First-principles data

CuNi₂Ti (space group Pmmn, no. 59) by r²SCAN => energy of formation -0.33 eV/atom
La₅Se₄Sn (space group I4/m, no. 87) by r2SCAN+rVV10 => interband ε2 (0.5 eV) 20, interband ε2 (0.75 eV) 6.1, interband ε2 (1 eV) 2.8, interband ε2 (1.25 eV) 2.5, interband ε2 (1.5 eV) 5.2, interband ε2 (2 eV) 6.6
Br₃GaGe (space group Cmcm, no. 63) by HSE06 => calculated least direct gap 2.67 eV, calculated band gap with spin-orbit coupling 2.42 eV
Cl₆GaRb₂Ti (space group C2/m, no. 12) by r2SCAN+U+rVV10 => volume 28.1 Å³/atom
AgAu₅Sn₆ (space group C2/m, no. 12) by r²SCAN => reflectance (450 nm) 73 %, reflectance (550 nm) 79 %, reflectance (633 nm) 82 %, reflectance (650 nm) 83 %
CaGeLi₂O₄ (space group I-42m, no. 121) by GW (G₀W₀@r2SCAN) => calculated band gap 7.33 eV
CaInSn4 (space group Cmmm) by r²SCAN => states at Fermi level with spin-orbit coupling 0.49 per eV per atom
HfPtRh₂ (space group P4/mmm, no. 123) by r²SCAN => unscreened plasma energy of free electrons 5.56 eV, lowest plasmon 22.76 eV, sunlight absorbed by an opaque piece 43 %, daylight through a 10 nm film 28 %, width of hyperbolic range 0.00 eV, mean interband ε2 from 800 to 2500 nm 30
K2TaO3F (space group I4mm) by r²SCAN => field gradient Vzz (Ta) 15.7 ×10²¹ V/m², field gradient's asymmetry (Ta) 0.00, quadrupole coupling size (Ta) 1202 MHz, highest NQR line (Ta) 258 MHz, field gradient Vzz (F) 3.92 ×10²¹ V/m², field gradient's asymmetry (F) 0.00
NiTeO3 (space group Pnma) by r2SCAN+U => net moment 0.00 μB/atom
MoO₅P (space group Pnma, no. 62) by r2SCAN+U => largest spin moment within a sphere 0.43 μB, best other order less best altermagnet -7.1 meV per magnetic atom
PbRbSb (space group P6₃mc, no. 186) by r2SCAN shifted to the HSE06 gap + SOC => refractive index at long wavelengths 3.76, electronic permittivity 14.1, refractive index at 589 nm 3.65, birefringence at long wavelengths 0.936, birefringence at 589 nm 1.145, onset of direct absorption at 1 per μm 0.36 eV